Computed values

Crystal	Method	Remark	Activation energy in the easiest direction minus the bulk value [eV]	Qgb − Qv + E_seg (minimum over directions, E_seg < 0 for segregation) [eV]
S diffusion along the (11-24)[1-100] symmetric tilt grain boundary in hcp Ru	DFT (r2SCAN)	this method missed its lab check; may depend on the cell's width	-1.03	-3.40